DFT results

CsDyS4Si (P212121) | hybrid DFT (HSE06) (remark: 4f levels left out) | calculated band gap Eg 3.92 eV
LaO19Pa6Ta (P-6c2), without spin polarization | DFT (r2SCAN) | calculated band gap Eg 3.32 eV
D022 TaPd3 (I4/mmm) | r2SCAN with the coupling to phonons | electronic specific heat coefficient γ calculated with r2SCAN 3.68 mJ/(mol K²)
PbGe2I6 (R-3), carriers: holes | hybrid DFT (HSE06) | smallest principal hole effective mass (HSE06) 0.98 m0 | HSE06 hole effective mass along the heaviest direction 1.34 m0 | assured DOS mass md* for holes from HSE06 1.48 m0 | valence band complexity factor Nv*K* from HSE06 1.4 | assured hole Fermi surface complexity factor (HSE06) 1.4 | minimum vertical separation between the two highest valence bands near the VBM (HSE06) 0.38 eV
B6C (Cmcm) | DFT (r2SCAN) | calculated band gap Eg 0.00 eV
PrRu2Si2 (I4/mmm), gap: HSE06 | an index that was given by hand (remark: with an index that was given by hand) | best focus (BF) difference between two pitches on the photomask 10.7 nm | film thickness required to reach an optical density of 3 at 193 nm 48 nm | photomask dense-line image contrast 92.5 % | thin-film refractive index (n) at λ = 193 nm 1.31 | k (film, λ = 193 nm) 2.29
TiNbO4 (Pnc2) | r2SCAN+U | calculated band gap Eg 0.88 eV
B5Ir3La3Rh6Si (P-62m) | DFT (r2SCAN) | shear modulus of elasticity 97 GPa | modulus of elasticity in tension 253 GPa